Calculated properties

α-cristobalite SiO2(101) with 4.9 single silanols per nm², band of the Si-O stretch of OH bonded to Si (mixed with the bend of OH bonded to Si; motion of the slab's own bonds; the lower in wavenumber of 2 such; one mode per cell) at the reacting site before the step Zr-O-H* + HfCl4 → Zr-O-HfCl3* + HCl (earlier: ZrCl4 binds at O-H and loses Cl as HCl, then H2O replaces the grafted group's Cl with OH, releasing HCl (three times)), 1.6 nm² cell by r2SCAN+rVV10 (remark: not checked against measurements) => integrated IR absorption intensity per cell, polarised along the surface normal 0.6 km/mol